Calculated properties

Sc3Au2Al2Zn2 [Cm] was studied in SevenNet-0 (machine-learned potential), where its bulk modulus equals 90 GPa.

Rb3KIn4Bi4H4 [R3m] (on the lattice of Rb3KIn4Sb4H4) was studied in DFT (PBEsol) (remark: doubtful: the gap is so narrow that the bands may be inverted), where its electron effective mass equals 0.02 m_e.